Calculated properties

According to DFT-PBEsol, RbBiSTe in R3m has a conduction-band effective mass of 0.16 m_e. At the SevenNet-0 (machine-learned potential) level, Pb2O3 in R-3 shows a formation energy per atom of -1.0 eV/atom. Experimentally, Pb2O3 (P21/c) has a formation enthalpy of -491.7 kJ/mol (298 K). At the PET-MAD-S 1.6+D3(BJ) (machine-learned potential) level, SrCu2Te2 in I4/mmm shows a lowest zone-center optical phonon frequency (negative if imaginary) of 51.31 cm⁻¹. At the HSE12s level, BaMn2Sb2 in I4/mmm (remark: not the ground state; doubtful: it relaxed to a cell whose proportions differ from the given one's by over 8%) shows a V/N of 30 Å³/atom.